DFT results

GeTe5 [Cmcm]; r2SCAN+rVV10; mass per unit volume: 5.819 g/cm3; average nearest-neighbor distance: 2.951 angstrom; unit cell dimension a: 3.958 angstrom; lattice parameter b: 16.75 angstrom; c: 12.24 angstrom; mean distance between the germanium site and the 8 closest atoms: 3.312 angstrom
FrAg2CuTe2 [C2/m], using the FrAg2CuSe2 cell parameters; HSE06 hybrid DFT; average nearest-neighbor distance: 2.733 angstrom; mean distance between the tellurium site and the 3 closest atoms: 2.588 angstrom
Pb3O4 [Pbam], +1% uniaxial strain along [100], other dimensions held; optB88-vdW; harmonic mean of the directional hole effective masses: 0.591 m_0
V4Al [Fmmm]; DFT (PBEsol); formation energy per atom: -0.07 eV per atom
TaRuCu4 [F-43m]; PBEsol+DMFT; theoretical E_gap: 0.00 eV
NbCo2Ag [Fm-3m]; r2SCAN meta-GGA; atomic volume: 13.4 Å^3/atom
Hf5MoCu2 [I4/mmm]; OFR2; electronic density of states near the Fermi level (within about 0.2 eV): 1.048 states/eV per atom
HoPo (holmium polonide) [I4/mmm], biaxially strained by +1% in the (001) plane; HSE03; theoretical E_gap: 0.00 eV
Cu3P [Pm-3m]; optB88-vdW; me*: 0.31 m_0
CoPtCu3Al3 [P4mm]; DFT (PBEsol); B0: 166 GPa
B3N [Cmmm]; r2SCAN+rVV10; atomic volume: 14.7 Å^3/atom
Ru2Ge3 [C2/c]; optB88-vdW (remark: doubtful: it includes the strain energy of another functional's geometry); formation energy per atom: -0.11 eV per atom